DFT results

According to HISS, cubic Ag₈BC₃ (Pm3̄m, cubic) has a theoretical band-gap energy of 0.0 eV.

At the HSE06 level, hexagonal Au₂Pd₃Sr (P6/mmm, hexagonal) (remark: doubtful: it includes the strain energy of another functional's geometry) shows an E_form of -0.5 eV/atom.

At the PBEsol level, tetragonal SrCsAs (P4/nmm, tetragonal) shows a wavenumber of the lowest-lying optical phonon at the Brillouin zone centre (negative if imaginary) of 30.96 1/cm.

At the RPA@r2SCAN level, cubic MoSi (Pm3̄m, cubic) shows an E_form of 0.0 eV/atom.

According to PBEsol, tetragonal SrLiP (P4/nmm, tetragonal) has a me* of 0.18 mₑ.

At the DD-PBE0 level, rhombohedral Au₃Cs₃P₂ (R3̄m, rhombohedral) shows a theoretical smallest direct gap of 2.071 eV.

According to PBEsol, rhombohedral Cd₂Ir₃Zr₂ (R3̄m, rhombohedral) (+1.2% uniaxial strain parallel to [11̄00]) has a wavenumber of the lowest-lying optical phonon at the Brillouin zone centre (negative if imaginary) of 68.80 1/cm.

According to PBEsol, SnGeO4 (Cmmm) has an atomic volume of 11 Å³ per atom.

According to MACE-MPA-0 (machine-learned potential), tetragonal B₇N₅P₂ (I4̄m2, tetragonal) (remark: doubtful: it relaxed to a cell whose proportions differ from the given one's by over 8%; without LO-TO splitting) has a top zone-centre optical mode of 1035 1/cm.

According to HSEsol, HfZr2TiO8 (I-42m) (-1% biaxial strain in the (001) plane) has a theoretical band-gap energy of 5.3 eV.

At the HSE06 level, triclinic Ga₂ZnSTe₂Se (P1, triclinic) (under biaxial strain of +1.6% in the (100) plane) shows a theoretical band-gap energy of 1.7 eV.

According to PBEsol, rhombohedral ZnSc₂O₄ (R3m, rhombohedral) has an E_form of -2.9 eV/atom.